| Formula | Space group | Case | Method | Surface energy γ of the energetically favored (001) termination at the nitrogen-rich limit [J m-2] | Electron work function of the energetically most favourable (001) termination at the nitrogen-rich extreme [eV] |
|---|---|---|---|---|---|
| trigonal Hf3Sc2N4 | P-3m1, #164 | face: (0 0 1), rich: N | r²SCAN | 2.28 | 4.34 |